Computed values

r²SCAN gives the (01-12) surface of SrZn(CO3)2 [R-3] (ending in half a plane of O over C, O, half a plane of O and SrZn) a surface energy per unit area of 0.60 J m-2.